{"formula": "ordered CdSe0.5Te0.5", "sg": "I-42d", "case": "at p = 1.5 GPa", "xc": "SevenNet-0+D3(BJ) (machine-learned potential)", "lowest zone-center optical phonon frequency (negative if imaginary) [cm^-1]": 18.53}
{"formula": "MgMnPd4Au2N2", "sg": "I4/mmm", "xc": "PBEsol", "remark": "not the ground state", "lowest zone-center optical phonon frequency (negative if imaginary) [cm^-1]": 62.64}